Computed values

We ran r²SCAN on a (010)-oriented surface of ordered Ga₀.₈Al₀.₂As₀.₂Sb₀.₈ (#8) (4.3 Å thin film) and found that its valence band maximum below the vacuum level is 5.18 eV. We ran r2SCAN+rVV10 on a (001)-oriented surface of SnGe₅ (#11) (H-passivated thin film, t = 10.1 Å) and found that its valence band maximum below the vacuum level is 4.52 eV. Experimentally, GaAs (F-43m) has an ionisation energy of 5.29 eV ((100) face, c(4x4) reconstructed surface). When a (100)-oriented surface of GaAs (#136) (6.9 Å thin film) is calculated with HSEsol, the valence band maximum below the vacuum level is 5.55 eV. When the (100) surface of SrAu2SiSe4 (I222) (9.8 Å film) is calculated with r²SCAN, the valence band maximum below the vacuum level is 5.38 eV. We ran HISS on a (10-11)-oriented surface of ZrLi₂F₆ (#162) (12.6 Å thin film) and found that its valence band maximum below the vacuum level is 12.35 eV. We ran r²SCAN on a (010)-oriented surface of ordered In₀.₂₅Al₀.₇₅P₀.₇₅As₀.₂₅ (#8) (6.0 Å thin film) and found that its valence band maximum below the vacuum level is 5.65 eV. When the (010) surface of Cd2ZnSe3 (Imm2) (12.6 Å film) is calculated with HSE12, the valence band maximum below the vacuum level is 6.36 eV. We ran LDA on a (100)-oriented surface of ordered Rb₀.₅Li₀.₅Cl (#63) (6.1 Å thin film) and found that its valence band maximum below the vacuum level is 6.04 eV.